{"formula": "Al3Sc", "sg": "Pm-3m", "case": "randomly placed interstitial B atoms, 12.0 per 100 lattice sites", "xc": "r²SCAN on PBEsol geometries", "N(EF) [states/(eV atom)]": 0.34}
{"formula": "fluorinated (111) surface of cubic bixbyite In2O3, 3.4 F atoms/nm²", "case": "reaction In(THF)* + 3 F* → In vacancy + InF3(THF)(g) at a top In atom (originally bonded to 3 O and 3 F), simulation cell with a 1.78 nm² cross-section parallel to the surface", "xc": "r²SCAN+rVV10", "remark": "not checked against measurements; a state may be metastable", "etch product desorption energy [eV]": 5.97}
{"formula": "α-cristobalite SiO2(101) slab bearing 4.9 single silanols (≡Si-OH) per square nanometer of surface", "case": "band of the bend of OH bonded to Si (mixed with the Si-O stretch of OH bonded to Si; motion of the slab's own bonds; 2 modes per cell) at the reacting site before the step Ru(chd)(CO)3 → Ru(chd)(CO)2* + CO (chd = 1,3-cyclohexadiene), cell covering 1.6 square nanometres", "xc": "r²SCAN+rVV10", "contribution of the assigned motion to the band [%]": 62}
{"formula": "ZB InP", "case": "pair made of a P vacancy and a Se dopant on a P site, q = +1, S = 1/2, approximately C1 symmetry", "xc": "r²SCAN on HSE06 geometries", "remark": "this charge is never the stable one", "total spin population on the In atoms [electrons]": 0.63, "total spin population on the P atoms [electrons]": 0.35, "total spin population on the Se atoms [electrons]": 0.02}
{"formula": "Ta2C", "sg": "P-3m1", "case": "In diffusion by exchange with a vacancy, Ta-site species + V_Ta pair, chemical-potential range cut off by elemental precipitation or spontaneous vacancies, stability against other compounds not imposed", "xc": "optB86b-vdW on r²SCAN geometries", "remark": "the same calculation in r2SCAN missed its lab check; diffusion in real samples may be far faster", "activation energy of diffusion with equilibrium vacancies, Ta-rich [eV]": 8.33, "activation energy of diffusion with equilibrium vacancies, C-rich [eV]": 7.33}
{"formula": "wurtzite GaN", "case": "pair made of Be in an interstitial position and a B dopant on a Ga site, charge 0, C1 but nearly Cs symmetry, local vibrational mode: the 13th highest of 13, in a phonon gap", "xc": "DFT (r2SCAN)", "remark": "its lab check passed, but had no case like this", "harm. freq. [cm⁻¹]": 371, "harmonic LVM frequency for ¹⁰B instead of ¹¹B at the defect B site [cm⁻¹]": 372}
{"formula": "Ir(Me-amd)(CO)2(ads) → Ir(CH3NC(CH3)NCH2)(CO)2(ads) + H(ads) on the Ir(111) surface precovered with 5.6 NH per nm²", "case": "1.61 nm² cell, Me-amd: N,N'-dimethylacetamidinate", "xc": "RPBE//rev-vdW-DF2", "remark": "the layer has a lower arrangement that the search missed; the layer rearranges into a higher form than its reference, and a lower one may exist; the search may have missed a lower arrangement of the layer; the reactant is unbound in this method, so this means little", "transition-state energy relative to the adsorbed reactant [eV]": 1.04}
{"formula": "C", "sg": "Fd-3m", "case": "Al on C's site next to interstitial H, net spin 1 μB at charge -1 and 0 μB at charge -2", "xc": "HISS", "remark": "the pair isn't bound at some charges; this method missed its lab check", "trap level Et − Ev (1-/2-) [eV]": 5.42, "trap depth Ec − Et (1-/2-) [eV]": 0.60}
{"formula": "yttrium aluminum garnet (Y3Al5O12)", "case": "Li in an interstitial position, chemical potentials referenced to the elemental phases", "xc": "hybrid DFT (HSE06)", "remark": "a lower state may be missing; not checked against measurements", "formation energy ΔEf with the Fermi level at the center of the bandgap [eV]": 0.01, "thermodynamically stable charge state at EF = E_VBM + Eg/2 [e]": 1, "ΔEf(q = +1) with the Fermi energy at the VBM [eV]": -3.13, "ΔEf(q = 0) with the Fermi energy at the VBM [eV]": 2.90}
{"formula": "V_N near the SiO2/Al0.25Ga0.75N interface on the polar faces of Al0.25Ga0.75N", "case": "3.2 Å into the Al0.25Ga0.75N from interface 2 (N-face (000-1) Al0.25Ga0.75N against SiO2), site bonded to 2 Al + 2 Ga", "xc": "hybrid DFT (HSE06)", "remark": "one site in one model", "total spin magnetisation in charge state +1 [μB]": 0.00, "minimum Al-Ga distance across the vacancy (q = +1) [Å]": 3.00}
{"formula": "antiferrodistortive SrTiO3", "case": "Mo dopant on a Ti site, total magnetic moment 2 μB for q = 0 and 3 μB for q = -1", "xc": "DFT (r2SCAN)", "remark": "depends on the cell's size; may include a distortion of the host itself; such values missed their lab check", "ΔE_rel at q = 0, initial geometry q = -1 [eV]": 0.54, "electron–phonon coupling strength (Huang–Rhys factor) in charge state 0, from the geometry of charge state -1": 9.6, "ħω_eff, charge state q = 0, along the 0/-1 configuration coordinate [meV]": 37, "ΔE_rel at q = -1, initial geometry q = 0 [eV]": 0.50, "electron–phonon coupling strength (Huang–Rhys factor) in charge state -1, from the geometry of charge state 0": 8.7, "ħω_eff, charge state q = -1, along the 0/-1 configuration coordinate [meV]": 36}
{"formula": "ScF3(100) slab at its fivefold-coordinated site", "case": "ligand transfer F* + SiHCl(CH3)2 → Cl* + SiHF(CH3)2, which hands Cl to a top Sc atom (originally bonded to 5 F), simulation cell with a 1.62 nm² cross-section parallel to the surface", "xc": "ωB97M-V//r²SCAN+rVV10", "remark": "r2SCAN+rVV10 missed its lab check on barriers; a lower path may exist; a more strongly bound state lies off this path", "effective barrier including desorption, defined as the largest rise from any state to a later state [eV]": 0.71}